{"compound": "ZrSn₃", "space_group": "Cmcm", "method": "DFT (r2SCAN)", "optical dielectric constant (real part, 633 nm)": -0.24, "imaginary part of the dielectric function at 633 nm": 33}
{"compound": "La2AgAu4Al3", "space_group": "P-4m2", "method": "DFT (r2SCAN)", "reflectivity for light of wavelength 450 nm [%]": 48, "reflectivity for light of wavelength 550 nm [%]": 57, "reflectivity for light of wavelength 633 nm [%]": 60, "reflectivity for light of wavelength 650 nm [%]": 60}
{"compound": "Nb₂W₈Mo", "space_group": "C2/m", "method": "DFT (r2SCAN)", "C11 [GPa]": 494, "C12 [GPa]": 180, "C13 [GPa]": 184, "C22 [GPa]": 497, "C23 [GPa]": 182, "C33 [GPa]": 493}
{"compound": "Zn₃InAlSe₆", "space_group": "R3", "method": "r2SCAN+rVV10 shifted to the HSE06 gap", "calculated blueshift of the absorption onset from the bandgap [eV]": 0.13, "direct-transition absorption onset at α = 10 × 10⁴ cm⁻¹ [eV]": 3.67, "linear absorption coefficient (direct transitions, 589 nm) [per μm]": 0.00, "maximum theoretical PV efficiency for a 0.5-micrometer-thick absorber (direct absorption only) [%]": 13.1}